Compound & Symmetry & System & Theory & Result \\
\hline
ordered In0.75Ga0.25Se & P3m1, no. 156 & +3.6% shear strain between [1-100] and [0001] & MACE-MPA-0+D3(BJ) (machine-learned potential) & energy relative to the unstrained cell 1.053 meV/atom; shear stress 0.325 GPa \\
FeNiB2 & Imma, no. 74 & +4.5% biaxial strain in the (001) plane, other dimensions held & SevenNet-l3i5 (machine-learned potential) & energy relative to the unstrained cell 44.62 meV/atom; mean in-plane stress, positive in tension 18.50 GPa \\
ScGaO3 & P63/mmc & +2% uniaxial strain along [0001], other dimensions held & MACE-MPA-0 (machine-learned potential) & energy relative to the unstrained cell 3.167 meV/atom; uniaxial stress, positive in tension 4.361 GPa \\
Rb2InCuCl6 & Fm-3m & +2.4% biaxial strain in the (001) plane, other dimensions held & r²SCAN & energy relative to the unstrained cell 4.686 meV/atom; mean in-plane stress, positive in tension 1.084 GPa \\
Ta3VN4O4 & Cm, no. 8 & +3% uniaxial strain along [010] & GGA-PBE & energy relative to the unstrained cell 9.321 meV/atom; uniaxial stress, positive in tension 7.744 GPa \\
ordered Ta0.5Nb2.5Mo3Al2 & C2, no. 5 & +2.4% biaxial strain in the (001) plane & SevenNet-l3i5 (machine-learned potential) & energy relative to the unstrained cell 20.60 meV/atom; mean in-plane stress, positive in tension 8.099 GPa \\
half-Heusler TiCoSb & F-43m & -2.4% biaxial strain in the (111) plane & PET-OMat-S (machine-learned potential) & energy relative to the unstrained cell 15.42 meV/atom; mean in-plane stress, positive in tension -6.297 GPa \\
ordered GaAs0.5Sb0.5 & P3m1, no. 156 & +1% biaxial strain in the (0001) plane & PBE+D3(BJ) & energy relative to the unstrained cell 1.941 meV/atom; mean in-plane stress, positive in tension 1.282 GPa \\